First-principles data

tungsten interfacial diffusion at the coincidence-lattice interface of Ru(0001) against Ti-terminated TiN(111), matched at 16:13 surface cells, rotated by 13.9°, TiN strained by 0.3% and 0.3% by RPBE (remark: the same calculation in r2SCAN missed its lab check; an idealized interface) => E<sub>a</sub> along [2-1-10], with any defect formation energy included 4.11 eV, E<sub>a</sub> along [01-10], with any defect formation energy included 4.11 eV, change in diffusion activation energy from bulk to boundary (direction of lowest activation energy) -0.79 eV, difference between grain-boundary and bulk activation energies plus segregation energy (lowest-barrier direction) -0.89 eV
Th transport along the coincidence interface of Ir(111) with TaN(0001) of WC type, N-terminated, matched at 16:13 surface cells, rotated by 13.9°, TaN strained by 2.7% and 2.7% by RPBE (remark: the same calculation in r2SCAN missed its lab check; an idealized interface; may depend on the cell's width) => E<sub>a</sub> along [-101], with any defect formation energy included 3.81 eV, change in diffusion activation energy from bulk to boundary (direction of lowest activation energy) 0.95 eV, difference between grain-boundary and bulk activation energies plus segregation energy (lowest-barrier direction) -4.17 eV
Y diffusion along the coincidence interface of Rh(111) with O-terminated α-quartz SiO<sub>2</sub>(0001), matched at 13:4 surface cells, rotated by 13.9°, SiO2 strained by -1.5% and -1.5% by RPBE (remark: the same calculation in r2SCAN missed its lab check; an idealized interface) => E<sub>a</sub> along [-101], with any defect formation energy included 3.38 eV, E<sub>a</sub> along [1-21], with any defect formation energy included 3.38 eV
Al diffusion along the coincidence interface of Cu(111) with Mo(110), matched at 10:8 surface cells, rotated by 5.3°, Mo strained by 0.3% and -1.7% by PBEsol (remark: the same calculation in r2SCAN missed its lab check; an idealized interface) => E<sub>a</sub> along [-101], with any defect formation energy included 1.90 eV, E<sub>a</sub> along [1-21], with any defect formation energy included 1.88 eV, change in diffusion activation energy from bulk to boundary (direction of lowest activation energy) -0.10 eV, difference between grain-boundary and bulk activation energies plus segregation energy (lowest-barrier direction) -0.28 eV
Co diffusion along the Σ7 (21-30)[0001] symmetric tilt grain boundary in hcp Ru by r2SCAN (remark: this method missed its lab check) => E<sub>a</sub> along [4-510], with any defect formation energy included 3.54 eV
Cl diffusion along the coincidence interface of Mo(110) with Ta-terminated WC-type TaN(0001), matched at 15:14 surface cells, rotated by 0.4°, TaN strained by 1.4% and -0.7% by PBEsol (remark: the same calculation in r2SCAN missed its lab check; an idealized interface) => E<sub>a</sub> along [-111], with any defect formation energy included 3.19 eV, E<sub>a</sub> along [1-12], with any defect formation energy included 3.04 eV, change in diffusion activation energy from bulk to boundary (direction of lowest activation energy) -0.12 eV, difference between grain-boundary and bulk activation energies plus segregation energy (lowest-barrier direction) -0.52 eV
Cl diffusion along the coherent interface of Ir(111) with Ru(0001), matched at 1:1 surface cells, rotated by 0°, Ru strained by 0.5% and 0.5% by PBEsol (remark: the same calculation in r2SCAN missed its lab check; an idealized interface) => E<sub>a</sub> along [-101], with any defect formation energy included 3.96 eV, E<sub>a</sub> along [1-21], with any defect formation energy included 3.96 eV
Zr diffusion along the Σ13 (320)[001] symmetric tilt grain boundary in fcc Cu by RPBE (remark: the same calculation in r2SCAN missed its lab check) => E<sub>a</sub> along [001], with any defect formation energy included 1.32 eV, E<sub>a</sub> along [2-30], with any defect formation energy included 1.88 eV
Ti diffusion along the Σ5 (310)[001] symmetric tilt grain boundary in fcc Ir by r2SCAN (remark: this method missed its lab check; may depend on the cell's width) => E<sub>a</sub> along [1-30], with any defect formation energy included 2.56 eV, change in diffusion activation energy from bulk to boundary (direction of lowest activation energy) -1.92 eV, difference between grain-boundary and bulk activation energies plus segregation energy (lowest-barrier direction) -2.16 eV
B diffusion along the coincidence interface of Ru(0001) with Si-terminated 3C-SiC(111), matched at 4:3 surface cells, rotated by 30°, SiC strained by 1.4% and 1.4% by PBEsol (remark: the same calculation in r2SCAN missed its lab check; an idealized interface) => E<sub>a</sub> along [2-1-10], with any defect formation energy included 2.31 eV, E<sub>a</sub> along [01-10], with any defect formation energy included 2.31 eV, change in diffusion activation energy from bulk to boundary (direction of lowest activation energy) 0.50 eV, difference between grain-boundary and bulk activation energies plus segregation energy (lowest-barrier direction) -1.06 eV
niobium diffusion along the coincidence-site-lattice interface between rhodium (111) and titanium-terminated TiN(111), matched at 16:13 surface cells, rotated by 13.9°, TiN strained by -0.4% and -0.4% by PBEsol (remark: the same calculation in r2SCAN missed its lab check; an idealized interface; metastable, as the host can rebuild around the defect) => E<sub>a</sub> along [-101], with any defect formation energy included 3.61 eV, E<sub>a</sub> along [1-21], with any defect formation energy included 3.61 eV, change in diffusion activation energy from bulk to boundary (direction of lowest activation energy) -0.42 eV, difference between grain-boundary and bulk activation energies plus segregation energy (lowest-barrier direction) -0.31 eV
volume diffusion of Cl in fcc Ag by r2SCAN (remark: this method missed its lab check) => activation enthalpy of diffusion, including any defect formation enthalpy 1.15 eV
diffusion of In along the fcc Rh Σ5 (210)[001] symmetric tilt GB by RPBE (remark: the same calculation in r2SCAN missed its lab check) => E<sub>a</sub> along [001], with any defect formation energy included 2.11 eV, E<sub>a</sub> along [1-20], with any defect formation energy included 2.35 eV, change in diffusion activation energy from bulk to boundary (direction of lowest activation energy) -1.06 eV, difference between grain-boundary and bulk activation energies plus segregation energy (lowest-barrier direction) -1.81 eV
H diffusion along the coincidence interface of Ru(0001) with two sheets of graphene, matched at 13:16 surface cells, rotated by 13.9°, graphene strained by -1% and -1% by RPBE+D4 (remark: the same calculation in r2SCAN missed its lab check; an idealized interface; its electronic state is unsure; its dispersion energy is unsure) => E<sub>a</sub> along [2-1-10], with any defect formation energy included 0.53 eV, E<sub>a</sub> along [01-10], with any defect formation energy included 0.53 eV, change in diffusion activation energy from bulk to boundary (direction of lowest activation energy) -0.01 eV, difference between grain-boundary and bulk activation energies plus segregation energy (lowest-barrier direction) -0.33 eV
B diffusion along the Σ17 (530)[001] symmetric tilt grain boundary in bcc W by RPBE (remark: the same calculation in r2SCAN missed its lab check) => E<sub>a</sub> along [001], with any defect formation energy included 2.55 eV, E<sub>a</sub> along [3-50], with any defect formation energy included 2.80 eV, change in diffusion activation energy from bulk to boundary (direction of lowest activation energy) 0.99 eV, difference between grain-boundary and bulk activation energies plus segregation energy (lowest-barrier direction) -2.62 eV
carbon diffusion along the coincidence-site-lattice interface between copper (111) and titanium-terminated TiN(111), matched at 4:3 surface cells, rotated by 30°, TiN strained by -2.4% and -2.4% by RPBE (remark: the same calculation in r2SCAN missed its lab check; an idealized interface) => E<sub>a</sub> along [-101], with any defect formation energy included 0.84 eV, E<sub>a</sub> along [1-21], with any defect formation energy included 0.84 eV, change in diffusion activation energy from bulk to boundary (direction of lowest activation energy) -0.22 eV, difference between grain-boundary and bulk activation energies plus segregation energy (lowest-barrier direction) -2.40 eV
Cl diffusion along the coincidence interface of Cu(111) with Ru(0001), matched at 13:12 surface cells, rotated by 16.1°, Ru strained by -2.7% and -2.7% by RPBE (remark: the same calculation in r2SCAN missed its lab check; an idealized interface) => E<sub>a</sub> along [-101], with any defect formation energy included 1.35 eV, E<sub>a</sub> along [1-21], with any defect formation energy included 1.35 eV, change in diffusion activation energy from bulk to boundary (direction of lowest activation energy) 0.10 eV, difference between grain-boundary and bulk activation energies plus segregation energy (lowest-barrier direction) -0.31 eV
F diffusion along the coincidence interface of Rh(111) with β-Si3N4(0001), matched at 25:3 surface cells, rotated by 30°, Si3N4 strained by 2% and 2% by PBEsol (remark: the same calculation in r2SCAN missed its lab check; an idealized interface; metastable, as the host can rebuild around the defect) => E<sub>a</sub> along [-101], with any defect formation energy included 1.76 eV, E<sub>a</sub> along [1-21], with any defect formation energy included 1.76 eV, change in diffusion activation energy from bulk to boundary (direction of lowest activation energy) -0.70 eV, difference between grain-boundary and bulk activation energies plus segregation energy (lowest-barrier direction) -3.87 eV
Si diffusion along the coincidence interface of Cu(111) with bcc Ta(110), matched at 14:10 surface cells, rotated by 10.2°, Ta strained by 3.1% and -2.7% by PBEsol (remark: the same calculation in r2SCAN missed its lab check; an idealized interface; may depend on the cell's width) => E<sub>a</sub> along [-101], with any defect formation energy included 1.52 eV, E<sub>a</sub> along [1-21], with any defect formation energy included 1.52 eV, change in diffusion activation energy from bulk to boundary (direction of lowest activation energy) -0.35 eV, difference between grain-boundary and bulk activation energies plus segregation energy (lowest-barrier direction) -0.68 eV
interfacial diffusion of B at the Mo(110)/β-Si<sub>3</sub>N<sub>4</sub>(0001) coincidence interface, matched at 15:2 surface cells, rotated by 19.5°, Si3N4 strained by 3.6% and 1.5% by PBEsol (remark: the same calculation in r2SCAN missed its lab check; an idealized interface; some host atoms leave their sites in the lowest form) => E<sub>a</sub> along [-111], with any defect formation energy included 2.26 eV, E<sub>a</sub> along [1-12], with any defect formation energy included 1.78 eV, change in diffusion activation energy from bulk to boundary (direction of lowest activation energy) 0.54 eV, difference between grain-boundary and bulk activation energies plus segregation energy (lowest-barrier direction) -1.67 eV
Si diffusion along the Σ7 (321)[-111] symmetric tilt grain boundary in bcc Mo by RPBE (remark: the same calculation in r2SCAN missed its lab check) => E<sub>a</sub> along [-111], with any defect formation energy included 1.05 eV, E<sub>a</sub> along [1-45], with any defect formation energy included 3.64 eV, change in diffusion activation energy from bulk to boundary (direction of lowest activation energy) -2.74 eV, difference between grain-boundary and bulk activation energies plus segregation energy (lowest-barrier direction) -3.65 eV
Sn diffusion along the coincidence interface of Cu(111) with Ti(0001), matched at 4:3 surface cells, rotated by 30°, Ti strained by -0.6% and -0.6% by RPBE (remark: the same calculation in r2SCAN missed its lab check; an idealized interface; may depend on the cell's width) => E<sub>a</sub> along [-101], with any defect formation energy included 1.00 eV, E<sub>a</sub> along [1-21], with any defect formation energy included 1.00 eV, change in diffusion activation energy from bulk to boundary (direction of lowest activation energy) -0.45 eV, difference between grain-boundary and bulk activation energies plus segregation energy (lowest-barrier direction) -0.73 eV
Ag transport along the coincidence interface of Cu(111) with TaN(0001) of WC type, N-terminated, matched at 4:3 surface cells, rotated by 30°, TaN strained by -0.6% and -0.6% by r2SCAN (remark: this method missed its lab check; an idealized interface) => E<sub>a</sub> along [-101], with any defect formation energy included 1.17 eV, E<sub>a</sub> along [1-21], with any defect formation energy included 1.17 eV, change in diffusion activation energy from bulk to boundary (direction of lowest activation energy) -0.63 eV, difference between grain-boundary and bulk activation energies plus segregation energy (lowest-barrier direction) -0.67 eV
Mo diffusion along the coincidence interface of Ir(111) with O-terminated α-quartz SiO2(0001), matched at 13:4 surface cells, rotated by 13.9°, SiO2 strained by -0.4% and -0.4% by PBEsol (remark: the same calculation in r2SCAN missed its lab check; an idealized interface; metastable, as the host can rebuild around the defect) => E<sub>a</sub> along [-101], with any defect formation energy included 2.49 eV, E<sub>a</sub> along [1-21], with any defect formation energy included 2.49 eV, change in diffusion activation energy from bulk to boundary (direction of lowest activation energy) -2.47 eV, difference between grain-boundary and bulk activation energies plus segregation energy (lowest-barrier direction) -3.67 eV
interphase-boundary diffusion of S along coincidence-matched Rh(111)/Al-terminated α-Al<sub>2</sub>O<sub>3</sub>(0001), matched at 3:1 surface cells, rotated by 30°, Al2O3 strained by -2.2% and -2.2% by r2SCAN (remark: this method missed its lab check; an idealized interface; the cell's two interfaces act on each other across the thin layer) => E<sub>a</sub> along [-101], with any defect formation energy included 1.59 eV, E<sub>a</sub> along [1-21], with any defect formation energy included 1.59 eV, change in diffusion activation energy from bulk to boundary (direction of lowest activation energy) -0.58 eV, difference between grain-boundary and bulk activation energies plus segregation energy (lowest-barrier direction) -1.73 eV
Co diffusion along the coincidence interface of Cu(111) with two sheets of graphene, matched at 12:13 surface cells, rotated by 16.1°, graphene strained by -1.5% and -1.5% by r2SCAN+rVV10 (remark: the same calculation in r2SCAN missed its lab check; an idealized interface) => E<sub>a</sub> along [-101], with any defect formation energy included 1.17 eV, E<sub>a</sub> along [1-21], with any defect formation energy included 1.17 eV, change in diffusion activation energy from bulk to boundary (direction of lowest activation energy) -0.94 eV, difference between grain-boundary and bulk activation energies plus segregation energy (lowest-barrier direction) -0.93 eV
H diffusion along the coincidence interface of Ir(111) with two sheets of graphene, matched at 13:16 surface cells, rotated by 13.9°, graphene strained by -0.5% and -0.5% by RPBE+D4 (remark: the same calculation in r2SCAN missed its lab check; an idealized interface) => E<sub>a</sub> along [-101], with any defect formation energy included 0.09 eV, E<sub>a</sub> along [1-21], with any defect formation energy included 0.09 eV, change in diffusion activation energy from bulk to boundary (direction of lowest activation energy) -0.35 eV, difference between grain-boundary and bulk activation energies plus segregation energy (lowest-barrier direction) -1.68 eV
Si diffusion along the coherent interface of Rh(111) with Ru(0001), matched at 1:1 surface cells, rotated by 0°, Ru strained by -0.6% and -0.6% by RPBE (remark: the same calculation in r2SCAN missed its lab check; an idealized interface) => E<sub>a</sub> along [-101], with any defect formation energy included 2.42 eV, E<sub>a</sub> along [1-21], with any defect formation energy included 2.42 eV, change in diffusion activation energy from bulk to boundary (direction of lowest activation energy) -0.20 eV, difference between grain-boundary and bulk activation energies plus segregation energy (lowest-barrier direction) -0.16 eV
O diffusion along the metastable form of the coincidence interface of Mo(110) with two sheets of graphene, matched at 16:22 surface cells, rotated by 6.2°, graphene strained by -0.1% and -2.6% by RPBE+D4 (remark: the same calculation in r2SCAN missed its lab check; an idealized interface; its electronic state is unsure; its dispersion energy is unsure; some host atoms leave their sites in the lowest form; the clean interface may be only metastable) => E<sub>a</sub> along [-111], with any defect formation energy included 1.58 eV, E<sub>a</sub> along [1-12], with any defect formation energy included 1.58 eV
B transport along the coincidence interface of Rh(111) with TaN(0001) of WC type, N-terminated, matched at 16:13 surface cells, rotated by 13.9°, TaN strained by 1.5% and 1.5% by r2SCAN (remark: this method missed its lab check; an idealized interface) => E<sub>a</sub> along [-101], with any defect formation energy included 1.55 eV, E<sub>a</sub> along [1-21], with any defect formation energy included 1.55 eV, change in diffusion activation energy from bulk to boundary (direction of lowest activation energy) -0.62 eV, difference between grain-boundary and bulk activation energies plus segregation energy (lowest-barrier direction) -0.86 eV
Si self-diffusion along the Σ11 (113)[1-10] symmetric tilt grain boundary in diamond-cubic Si, charge 0 by r2SCAN (remark: not checked against measurements) => E<sub>a</sub> along [1-10], with any defect formation energy included 2.90 eV, E<sub>a</sub> along [33-2], with any defect formation energy included 2.96 eV
B diffusion along the coincidence interface of Ru(0001) with Ta-terminated WC-type TaN(0001), matched at 16:13 surface cells, rotated by 13.9°, TaN strained by 2.2% and 2.2% by r2SCAN (remark: this method missed its lab check; an idealized interface) => E<sub>a</sub> along [2-1-10], with any defect formation energy included 2.75 eV, E<sub>a</sub> along [01-10], with any defect formation energy included 2.75 eV, change in diffusion activation energy from bulk to boundary (direction of lowest activation energy) 1.00 eV, difference between grain-boundary and bulk activation energies plus segregation energy (lowest-barrier direction) -0.74 eV